{"formula": "Bi₃AsTe₃S₃", "sg": "R3m", "xc": "rev-vdW-DF2", "magnetization M [μB/atom]": 0.0}
{"formula": "Sc₂ZnSi₂", "sg": "C2/m", "xc": "r2SCAN", "bulk modulus K [GPa]": 103}
{"formula": "TiSn₉O₂₀", "sg": "C2/m", "xc": "an optimally tuned hybrid with spin-orbit coupling", "calculated band gap [eV]": 3.8}
{"formula": "perovskite GdScO₃", "xc": "HSE06", "calculated band gap [eV]": 6.2}
{"formula": "BaLa₂O₄", "sg": "Cmce", "xc": "HSE06", "ΔHf [eV per atom]": -3.1}
{"formula": "(201)-oriented La₄C₅Cl₂ surface", "sg": "C2/m", "xc": "r2SCAN", "specific surface energy [J m-2]": 0.7}
{"formula": "K₂Si₂S₅", "sg": "C2/c", "xc": "HSE06", "calculated band gap [eV]": 4.3}
{"formula": "fcc Cu", "xc": "r²SCAN+rVV10", "bulk modulus K [GPa]": 171, "experiment": "bulk modulus 137 GPa (fcc, 298 K)"}
{"formula": "Hg2CdSe3", "sg": "Imm2", "xc": "HSE06", "calculated smallest direct band-gap energy Eg,dir [eV]": 0.33, "calculated Eg (with SOC) [eV]": 0.21, "crystal density [g cm⁻³]": 7.09, "decomposition energy (negative if stable) [meV per atom]": 3}
{"formula": "CaTeO₃", "sg": "P2₁", "xc": "HSE06", "calculated smallest direct band-gap energy Eg,dir [eV]": 4.42, "calculated Eg (with SOC) [eV]": 4.41}
{"formula": "chalcopyrite BeSiAs₂", "xc": "DD-r²SCANH with spin-orbit coupling", "calculated band gap [eV]": 1.7}
{"formula": "Ca₄OF₆", "sg": "P4₂/nmc", "xc": "r2SCAN", "r2SCAN electronic dielectric constant": 2.33}
{"formula": "MgZnSi2As4", "sg": "I-4", "xc": "r2SCAN", "calculated band gap [eV]": 1.5}
{"formula": "Tm2Mn2O7", "sg": "Fd-3m", "xc": "r2SCAN", "αV/3 at 300 K (r2SCAN, full QHA) [10⁻⁶/K]": 8.1, "r²SCAN fraction of the positive part of CTE(300 K) compensated by modes with γi < 0 [%]": 0.00}
{"formula": "Ba3LaO4", "sg": "C2/m", "case": "(11-1) surface", "xc": "r2SCAN", "workfunction [eV]": 2.3}
{"formula": "(231)-oriented Nb₅Cu₄Si₄ surface", "sg": "I4/m", "xc": "r2SCAN", "specific surface energy [J m-2]": 2.2}